According to r²SCAN+D3(BJ), C12H12Cl4N2Ni in P-1 (on the lattice of C12H12Cl4N2Pd) has a mean electron effective mass of 1.04 electron masses.